Computed values

DD-r2SCAN run on wurtzite GaN (space group P63mc), Co on Ga's site, in its lowest form at each charge (remark: not checked against measurements) finished: acceptor ionization energy (0/-) = 1.73 eV, linear pressure coefficient of ε(0/-1) − E_VBM = 13 meV/GPa, d[EC − ε(0/-1)]/dP = 25 meV/GPa
r2SCAN with HSE06 band edges run on LiNbO3-type lithium metatantalate, molybdenum interstitial defect (remark: a lower state may be missing; less sure for a partly filled d or f shell; the host's gap is unsure; the guest may have taken a host atom's site) finished: (3+/2+) CTL above the VBM = 4.11 eV, (3+/2+) CTL below the CBM = 1.33 eV, (2+/0) CTL above the VBM = 4.44 eV, (2+/0) CTL below the CBM = 1.00 eV
DD-r2SCAN run on monoclinic hafnium dioxide, substitutional copper on the hafnium site, net magnetization 2 μB (q = +1), 1 μB (q = 0) (remark: the same atoms are lower as another defect; the spin is unsure; the host itself traps this carrier about as well) finished: (+/0) CTL above the VBM = 0.84 eV, donor ionization energy (+/0) = 5.74 eV
r2SCAN run on extra zinc atom in phosphosilicate glass with a 1:8 P-to-Si ratio, averaged over cells with only the lowest-energy site of each counted (remark: not checked against measurements; the glass is a bond-switching model) finished: (2+/+) CTL above the VBM = 2.47 eV, (+/0) CTL above the VBM = 2.50 eV
HSE06 run on m-zirconium oxide, substitutional chromium on the zirconium site, lowest-energy configuration for each charge state (remark: not checked against measurements) finished: (-/2-) CTL above the VBM = 4.45 eV, linear pressure coefficient of ε(-1/-2) − E_VBM = 39 meV/GPa, d[EC − ε(-1/-2)]/dP = -43 meV/GPa
HSE06 run on N_O in low-density a-InGaZnO4 (5.24 g/cm³), O site with Ga–O = 1.83 Å, Zn–O = 1.98 Å and In–O = 2.05 Å before defect formation (remark: a learned potential made the glass; not checked against measurements, and a related check on crystals missed; one site in one model) finished: (+/-) CTL above the VBM = 1.05 eV
r2SCAN+rVV10 with HSE06 band edges run on h-BN (space group P63/mmc), Re on B's site (remark: spin-orbit coupling matters here, and is left out; less sure for a partly filled d or f shell; an unsure finite-size correction; the host's gap may be too narrow) finished: (2+/+) CTL above the VBM = 1.18 eV, (2+/+) CTL below the CBM = 4.34 eV
DD-r2SCAN run on 4H-carborundum (space group P63mc, no. 186), substitutional mercury on the silicon site, Si_h site, net magnetic moment 1 μB when the charge is -1 and 0 μB when it is -2 finished: (-/2-) CTL above the VBM = 1.72 eV, (-/2-) CTL below the CBM = 1.78 eV
r2SCAN run on diamond cubic elemental silicon (space group Fd-3m, no. 227), hydrogen interstitial defect adjacent to a substitutional gold dopant, net magnetization 1 μB (q = +1), 2 μB (q = 0) (remark: the spin is unsure; this method missed its lab check) finished: (+/0) CTL above the VBM = 0.09 eV, donor ionization energy (+/0) = 0.69 eV
r2SCAN with HSE06 band edges run on corundum (aluminium oxide), substitutional chromium on the aluminum site (remark: less sure for a partly filled d or f shell; the carriers may be the host's own; a charge may not be stable; the host's gap may be too narrow; this method missed its lab check) finished: (2+/+) CTL above the VBM = 0.86 eV, (2+/+) CTL below the CBM = 7.25 eV
HSE06 run on macedonite (lead titanium oxide), arsenic interstitial defect (remark: a lower state may be missing; the host's gap is unsure; this method missed its lab check) finished: (3+/-) CTL above the VBM = 2.22 eV, (3+/-) CTL below the CBM = 0.92 eV
r2SCAN+rVV10 run on Re on Zr's site in free-standing monolayer 1T-ZrS2 (remark: such values missed their lab check) finished: (2+/+) CTL above the VBM = -0.18 eV, (2+/+) CTL below the CBM = 1.71 eV, absolute (+2/+1) transition level (vacuum level = 0) = -6.98 eV, (+/0) CTL above the VBM = 0.10 eV, donor ionization energy (+/0) = 1.44 eV, absolute (+1/0) transition level (vacuum level = 0) = -6.70 eV
G0W0@r2SCAN + r2SCAN+rVV10 relaxation energies run on AlSb (space group F-43m), P on Al's site (remark: spin-orbit coupling matters here, and is left out; not converged with the cell's size; not checked against measurements) finished: (2+/+) CTL above the VBM = 0.39 eV, (+/0) CTL above the VBM = 0.83 eV, acceptor ionization energy (0/-) = 1.75 eV
HSE06 run on B-niobia (space group C2/c, no. 15), substitutional aluminum on the niobium site (remark: the host's gap is unsure) finished: (0/2-) CTL above the VBM = 1.25 eV, (0/2-) CTL below the CBM = 2.92 eV
G0W0@r2SCAN + r2SCAN relaxation energies run on zinc-blende aluminium phosphide, substitutional arsenic on the aluminum site (remark: not converged with the cell's size; not checked against measurements) finished: (2+/+) CTL above the VBM = 1.08 eV, (+/0) CTL above the VBM = 1.60 eV
HSE06 run on cubic diamond (carbon), substitutional titanium dopant, lowest-energy configuration for each charge state finished: (+/0) CTL above the VBM = 0.04 eV, linear pressure coefficient of ε(+1/0) − E_VBM = 0 meV/GPa, d[EC − ε(+1/0)]/dP = 6 meV/GPa